When an inhibitor layer of aniline (bound by aniline + Cl* → C6H6N* + HCl) on low-cristobalite SiO₂(101) carrying 4.9 surface-bound Cl per nm² (grafting density 0.6 molecules/nm², 1.63 nm² simulation cell) is calculated with r2SCAN+rVV10 (remark: this layer may not form), the fraction of the surface covered by the molecules' van der Waals spheres is 0.16, the diameter of the widest opening is 10.8 Å and the mean height of the molecules' top atoms above the surface is 3.9 Å.